V$_3$WIr$_4$ in #44; HSE06; V/N 13.8 Å^3/atom
PbGeP$_2$O$_8$ in #15, silicon substituting for germanium (Si$_\text{Ge}$), 1 in every 4 substituted; PBEsol; calculated max. energy gap near E$_F$ 4.184 eV; calculated ε(lowest unoccupied) − ε(highest occupied) 4.184 eV
ordered Mg$_{0.5}$Zn$_{0.5}$Ga$_3$ in #123, neutral gallium monovacancy (V$_\text{Ga}$) (next to 8 Ga and 4 Mg), calculated in a cell of 32 atoms; PBEsol; avg. 1NN radial relaxation around the defect (+ outward, − inward) -0.070 Å; maximum change in position of a host atom 0.344 Å
CsCdAs, slab cut parallel to the (100) plane, approximately 9 Å thick, indexed in the ordered unit cell, with P on the outermost As sites; PBEsol; E$_{vac}$ − E$_{CBM}$ 2.38 eV
Mg$_4$La$_2$PtAg in #38, neutral magnesium monovacancy (V$_\text{Mg}$) (next to 2 Ag, 5 La, 4 Mg and 1 Pt), calculated in a cell of 32 atoms; r2SCAN; density of states within about 0.4 eV of the Fermi energy 0.600 states/eV per atom
ordered CdSe$_{0.375}$S$_{0.125}$Te$_{0.5}$ in #6; r2SCAN (remark: doubtful: it includes the strain energy of another functional's geometry); alloy formation enthalpy from the R3m parent compounds Cd$_2$SeTe and Cd$_2$STe 0.497 meV atom⁻¹
LaHf$_2$Ir$_2$ in #139, neutral antisite hafnium on the lanthanum sublattice (Hf$_\text{La}$), 25-atom supercell, elemental reference states; HSE06 (remark: doubtful: it includes the strain energy of another functional's geometry); E$_{form}$ 1.61 eV
Ga$_4$Al$_3$As$_7$ in #44; r2SCAN; a-axis lattice constant 4.012 Å; b-axis length 4.012 Å; lattice constant c 39.67 Å
ZrWN$_2$ in #187, titanium substituting for zirconium (Ti$_\text{Zr}$), 1 in every 8 substituted; r2SCAN+rVV10; density of states within about 0.4 eV of the Fermi energy 0.374 states/eV per atom
Ti$_2$Pd$_3$In in #164, scandium substituting for titanium (Sc$_\text{Ti}$) (next to 3 In, 8 Pd and 3 Ti), 1 in every 12 substituted; r2SCAN+SOC; density of states within about 0.4 eV of the Fermi energy 0.823 states/eV per atom
SrHfPt(100) in #129, 11.7 Å thick film; r2SCAN; work function φ 3.12 eV
ordered PtS$_{0.5}$Se$_{1.25}$Te$_{0.25}$ in #156, neutral sulfur monovacancy (V$_\text{S}$) (site 1 of 2), calculated in a cell of 36 atoms; r2SCAN+D3(BJ); density of states within about 0.4 eV of the Fermi energy 0.248 states/eV per atom
NaMn$_3$O$_6$(100) in #12, 9.4 Å thick film; HSE06; net magnetization 1.00 μ_B/atom
RbKPdBr$_4$ in #47, iodine substituting for bromine (I$_\text{Br}$), 1 in every 16 substituted; HSE06; a-axis lattice constant 4.512 Å; b-axis length 7.540 Å; lattice constant c 7.761 Å; average nearest-neighbor distance at the doped site 2.600 Å; relative change in volume per atom 1.518 %
SnSi$_6$C$_7$ in #146, nitrogen substituting for carbon (N$_\text{C}$) (next to 3 Si), x_N = 7.14%; HSE06; calculated max. energy gap near E$_F$ 2.293 eV; calculated ε(lowest unoccupied) − ε(highest occupied) 0.000 eV
CdIn$_2$SeTe$_3$ in #1, neutral antisite indium on the selenium sublattice (In$_\text{Se}$), 35-atom supercell, elemental reference states; PET-OMat-S (machine-learned potential); E$_{form}$ 2.11 eV